Calculated properties

| Formula | Case | Method | Remark | E_bind per atom, free-atom reference (positive = stable) [eV] |
|---|---|---|---|---|
| cluster of 6 Mn atoms on pristine, unpassivated wurtzite ZnO(10-10) | lowest-energy geometry found, no chemical reaction with the support | HSE06+D3(BJ)//r2SCAN+rVV10 | the same calculation in r2SCAN+rVV10 missed its lab check; a larger cell may hold a lower, longer shape; the flat form isn't level | 2.22 |
| a 3-atom Bi cluster on a free monolayer of MoS2, with one top S in 16 missing | lowest form found, unreacted with the surface | r2SCAN+rVV10 | this method missed its lab check | 2.05 |
| Nb_6 on fully CH3-terminated Si(111) (one CH3 on each top Si atom) | lowest-energy geometry found, no chemical reaction with the support | PBEsol | the same calculation in r2SCAN+rVV10 missed its lab check; may include a change of the surface itself; rests on an intact structure that is metastable against reacting with the surface; the program warned about an electronic state | 4.82 |
| niobium cluster containing 4 atoms, supported on aluminum(111) | lowest-energy geometry found, no chemical reaction with the support | r2SCAN+rVV10 in VASP | this method missed its lab check; rests on an intact structure that is metastable against reacting with the surface | 5.09 |
| 6-atom tin cluster adsorbed on the α-cristobalite SiO2(101) surface bearing 2.4 trimethylsiloxy and 2.4 OH groups per nm² | lowest-energy geometry found, no chemical reaction with the support | HSE06+D3(BJ)//r2SCAN+rVV10 | the same calculation in r2SCAN+rVV10 missed its lab check; may include a change of the surface itself | 2.77 |